First-principles data

Q: What does WC give for ZrW2MoN4 in P3m1, no. 156 (remark: doubtful: it includes the strain energy of another functional's geometry)?
A: The energy of formation is -0.72 eV per atom.

Q: What does PBE give for NaHTi2O5 in Cm?
A: The calculated smallest direct gap is 0.386 eV.